Computed values

When Ga₂ScN₃ (P6₃mc) (under uniaxial strain of +0.8% in the [112̄0] direction) is calculated with DFT (PBE), the calculated band gap is 2.03 eV. We ran DFT (PBEsol) on GeSi3C3Sn (Cm) and found that its lattice constant a is 12.53 Å, its lattice constant b is 3.398 Å, its lattice constant c is 5.878 Å, its density is 4.608 g/cm³, its mean distance to the nearest neighbour is 2.004 Å and its β of the conventional cell is 116.1 °. When W2GeSi3 (Cmmm) (at 7.5 GPa) is calculated with DFT-LDA, the density of states within about 0.4 eV of the Fermi level is 0.151 states/eV per atom. We ran DFT (PBE) on PdAl2 (Fm-3m) and found that its density of states within about 0.2 eV of the Fermi level is 0.391 states/eV per atom and its mean Fermi velocity is 10.50 10⁵ m/s. When Nb₂BAs (P6₃/mmc) (cell parameters taken from Nb₂CAs) is calculated with DFT (PBEsol), the density of states within about 0.2 eV of the Fermi level is 0.291 states/eV per atom. When GaAlAsSb (R3m) (under biaxial strain of +2% in the (101̄0) plane) is calculated with PET-MAD-S 1.6 (machine-learned potential), the volume is 26.6 Å³/atom. We ran PET-OMAD-S (machine-learned potential) on Y₂PdInGe₄ (P4/mmm) and found that its elastic constant C44 is 19.35 GPa. We ran PET-OMat-S (machine-learned potential) on La₃ScBr₃ (Pm3̄m) and found that its formation energy is -1.02 eV/atom. When Ga₅AlP₆ (P3m1) (under biaxial strain of -0.5% in the (0001) plane) is calculated with DFT (PBE), the volume is 20.7 Å³/atom. When rhombohedral BaTiO₃ (under biaxial strain of -1.5% in the (0001) plane) is calculated with GW (G₀W₀@PBE), the calculated smallest direct gap is 3.917 eV. Experimentally, unstrained BaTiO3 (tetragonal, P4mm) has a smallest direct gap of 3.13 eV (single crystal, 298 K, from k^2 extrapolation, optical absorption edge). We ran DFT (PBEsol) on Cd₂Zn₂S₃Se (P3m1) and found that its formation energy is -0.65 eV/atom. We ran PET-OMAD-S (machine-learned potential) on Ti₂TaNbSi₂Ge₂ (Pmm2) (under biaxial strain of +1% in the (010) plane) and found that its volume is 15.6 Å³/atom.